Computed values

[r2SCAN meta-GGA] AcMgZn₂In [I4̄m2]: d_NN(Zn–Zn) = 2.51 Å, shortest Mg–Zn distance = 2.80 Å, shortest Zn–In distance = 2.80 Å, shortest Ac–Zn distance = 3.43 Å